Simulation summary

[PBEsol] monoclinic InBiSb2O6 (space group #7) (remark: doubtful: the cell and its end members may not have kept one structure): energy of mixing from BiSbO3 and InSbO3 in the Pna21 structure = 20.06 meV/atom
[r²SCAN] triclinic InBi3Sb4O12 (space group #1) (remark: doubtful: the cell and its end members may not have kept one structure): energy of mixing from BiSbO3 and InSbO3 in the Pna21 structure = 14.96 meV/atom
[SevenNet-l3i5 (machine-learned potential)] triclinic In3BiSb4O12 (space group #1) (remark: doubtful: the cell and its end members may not have kept one structure): energy of mixing from BiSbO3 and InSbO3 in the Pna21 structure = 10.95 meV/atom